Calculated properties

Calculations on SiC in P63mc (4H polytype, in tension along [10-11], other stresses relaxed) with r2SCAN meta-GGA yield a transverse strain ε⊥ orthogonal to [-12-10] and the load under an applied tensile strain of 15% of -3.2 %, a transverse strain ε⊥ orthogonal to [-12-10] and the load under an applied tensile strain of 17.5% of -3.8 %, a transverse strain ε⊥ orthogonal to [-12-10] and the load under an applied tensile strain of 19.1% of -4.0 % and a transverse strain ε⊥ orthogonal to [-12-10] and the load under an applied tensile strain of 20% of -4.2 %.
Calculations on an O atom (bonded to 2 In and 1 Ga; 3.23 Å from the defect) at an O vacancy holding two H (charge 0; as two H on metals; the missing O was bonded to 2 In and 1 Zn; nearest metals In at 2.0 Å, In at 2.4 Å, Zn at 3.2 Å, Ga at 3.3 Å and Ga at 3.6 Å) in InGaZnO4 in the amorphous phase with r2SCAN meta-GGA (remark: not checked against measurements; a learned potential made the glass; with the core hole its sign may differ) yield an initial-state chemical shift of the O 1s binding energy from its mean in the defect-free film of -0.52 eV and an initial-state contribution to the O 1s binding energy shift, referenced to the same atom with no defect present of -0.02 eV.
Calculations on the first intermediate in the aqueous cleavage of the Ti-N bond of Ti(OOH)(OH)2-NHTi(OH)3 (a cluster model of titanium nitride in peroxide) by HO2⁻ (keeping its O-O bond) (3 further explicit waters, etchant at 1 mol/L, a path on which the metal first binds the new group; at this point: with the bond whole and a new group other than water on the metal) with ωB97M-V/SMD//B3LYP-D4 yield a WBI of the Ti–N bond to the leaving group of 0.44, an IAO partial charge of the central Ti of 1.35 e and a charge of the departing N atom in the intrinsic atomic orbital basis of -0.97 e.
With PBE0-D3(BJ)//ωB97X-D3(BJ), we obtain for the gas-phase dissociative ionization e⁻ + InMe2(NMe2) → InMe(NMe2)⁺ + CH3 + 2 e⁻ (remark: not checked against measurements) a thermochemical threshold at 0 K of 8.73 eV.